An O atom (bonded to 1 In, 1 Ga and 1 Zn; 3.77 Å from the defect) at an O vacancy (charge 0; the missing O was bonded to 1 In, 2 Ga and 1 Zn; nearest metals In at 1.6 Å, Zn at 2.0 Å, Ga at 2.3 Å, Ga at 2.5 Å and Ga at 2.8 Å) in am-InGaZnO4 was studied in DFT (r2SCAN) (remark: such values missed their lab check; a learned potential made the glass; the sign means little, as η is near 1), where its ¹⁷O NMR quadrupolar coupling parameter C_Q equals -4.42 MHz and its quadrupole asymmetry parameter η equals 0.91.